DFT results

MVS gives Ga5AlN3As3 in P3m1, No. 156 a DOS within ~0.4 eV of EF of 0.075 states/eV per atom.
r²SCAN gives IrPtCo6Si4 in Pm a DOS within ~0.4 eV of EF of 0.545 states/eV per atom, a spin polarisation near the Fermi level of -33.05 % and a maximum local spin moment of 1.255 μB.